First-principles data

r2SCAN predicts that C in Fd-3m (in shear on (001) along [100], other stresses relaxed) has a ΔV/V_0 at shear strain γ = 1.4% of 0.0 %, a ΔV/V_0 at shear strain γ = 3.5% of 0.1 %, a ΔV/V_0 at shear strain γ = 7% of 0.4 %, a ΔV/V_0 at shear strain γ = 10.5% of 1.0 %, a ΔV/V_0 at shear strain γ = 14% of 1.8 % and a ΔV/V_0 at shear strain γ = 17.5% of 2.8 %.
r2SCAN gives TaN in Fm-3m, no. 225 (in shear on (001) along [110], other stresses relaxed) (remark: in r2SCAN the structure is unstable, or nearly so, even before it's strained) a ΔV/V_0 at shear strain γ = 1.4% of 0.0 %, a ΔV/V_0 at shear strain γ = 3.5% of 0.0 %, a ΔV/V_0 at shear strain γ = 7% of 0.1 %, a ΔV/V_0 at shear strain γ = 10.5% of 0.2 %, a ΔV/V_0 at shear strain γ = 14% of 0.3 % and a ΔV/V_0 at shear strain γ = 15.8% of 0.3 %.
r2SCAN predicts that CoSi2 in Fm-3m (fluorite-type structure, under a constant hydrostatic tension of 2 GPa, in tension along [100], other stresses relaxed, stress and strain counted from the hydrostatic state) (remark: run without spin, though a magnetic state lies lower at the highest stress; past the first instability in r2SCAN) has a volumetric strain at a tensile strain of 30% of 10.9 %, a volumetric strain at a tensile strain of 32.5% of 12.4 %, a volumetric strain at a tensile strain of 35% of 13.8 %, a volumetric strain at a tensile strain of 37.5% of 15.3 %, a volumetric strain at a tensile strain of 40% of 16.9 % and a volumetric strain at a tensile strain of 42.5% of 18.2 %.
r2SCAN predicts that TiSi2 in Fddd, no. 70 (C54 structure, axes b < a < c, in shear on (001) along [010], other stresses relaxed) has a ΔV/V_0 at shear strain γ = 1.4% of 0.0 %, a ΔV/V_0 at shear strain γ = 3.5% of 0.0 %, a ΔV/V_0 at shear strain γ = 7% of 0.0 %, a ΔV/V_0 at shear strain γ = 10.5% of 0.1 %, a ΔV/V_0 at shear strain γ = 14% of 0.2 % and a ΔV/V_0 at shear strain γ = 17.5% of 0.5 %.
r2SCAN predicts that W in Im-3m (in shear on (110) along [1-10], other stresses relaxed) has a ΔV/V_0 at shear strain γ = 1.4% of 0.0 %, a ΔV/V_0 at shear strain γ = 3.5% of 0.0 %, a ΔV/V_0 at shear strain γ = 7% of 0.2 %, a ΔV/V_0 at shear strain γ = 10.5% of 0.4 %, a ΔV/V_0 at shear strain γ = 14% of 0.7 % and a ΔV/V_0 at shear strain γ = 15.8% of 0.9 %.
r2SCAN predicts that Au in Fm-3m, no. 225 (in shear on (111) along [11-2], other stresses relaxed) has a ΔV/V_0 at shear strain γ = 1.4% of 0.0 %, a ΔV/V_0 at shear strain γ = 3.5% of 0.0 %, a ΔV/V_0 at shear strain γ = 7% of 0.1 %, a ΔV/V_0 at shear strain γ = 8.8% of 0.1 %, a ΔV/V_0 at shear strain γ = 10.5% of 0.2 % and a ΔV/V_0 at shear strain γ = 14% of 0.3 %.
r2SCAN gives MoSi2 in I4/mmm, no. 139 (C11b structure, in uniaxial strain normal to (001), lateral lattice held) a volumetric strain at a tensile strain of 1.2% of 1.2 %, a volumetric strain at a tensile strain of 3% of 3.0 %, a volumetric strain at a tensile strain of 6% of 6.0 % and a volumetric strain at a tensile strain of 9% of 9.0 %.
r2SCAN gives Si3N4 in P6_3/m, no. 176 (β-Si3N4-type structure, in uniaxial strain normal to (10-10), lateral lattice held) a volumetric strain at a tensile strain of 18% of 18.0 %, a volumetric strain at a tensile strain of 19.5% of 19.5 %, a volumetric strain at a tensile strain of 20.2% of 20.2 %, a volumetric strain at a tensile strain of 21% of 21.0 %, a volumetric strain at a tensile strain of 21.8% of 21.7 % and a volumetric strain at a tensile strain of 22.5% of 22.5 %.
r2SCAN predicts that HfO2 in P2_1/c, no. 14 (baddeleyite structure, axes a < b < c, β = 100°, in uniaxial strain normal to (001), lateral lattice held) has a volumetric strain at a tensile strain of 1.2% of 1.2 %, a volumetric strain at a tensile strain of 3% of 3.0 %, a volumetric strain at a tensile strain of 4.5% of 4.5 %, a volumetric strain at a tensile strain of 6% of 6.0 %, a volumetric strain at a tensile strain of 6.8% of 6.8 % and a volumetric strain at a tensile strain of 7.5% of 7.5 %.
r2SCAN gives ZrO2 in P4_2/nmc, no. 137 (tetragonal structure, in tension along [001], other stresses relaxed) (remark: past the first instability in r2SCAN) a volumetric strain at a tensile strain of 5% of 4.0 %, a volumetric strain at a tensile strain of 7.5% of 6.1 %, a volumetric strain at a tensile strain of 10% of 8.3 %, a volumetric strain at a tensile strain of 12.5% of 10.4 %, a volumetric strain at a tensile strain of 15% of 12.5 % and a volumetric strain at a tensile strain of 17.5% of 14.7 %.
r2SCAN gives AlN in P6_3mc, no. 186 (wurtzite structure, in shear on (10-10) along [0001], other stresses relaxed) (remark: past the first instability in r2SCAN) a ΔV/V_0 at shear strain γ = 28% of -1.4 %, a ΔV/V_0 at shear strain γ = 31.5% of -2.4 %, a ΔV/V_0 at shear strain γ = 32.4% of -2.7 % and a ΔV/V_0 at shear strain γ = 33.2% of -3.5 %.
r2SCAN predicts that AlAs in F-43m, no. 216 (in tension along [100], other stresses relaxed) has a volumetric strain at a tensile strain of 1% of 0.4 %, a volumetric strain at a tensile strain of 2.5% of 0.9 %, a volumetric strain at a tensile strain of 5% of 1.9 %, a volumetric strain at a tensile strain of 7.5% of 3.1 %, a volumetric strain at a tensile strain of 10% of 4.1 % and a volumetric strain at a tensile strain of 12.5% of 5.5 %.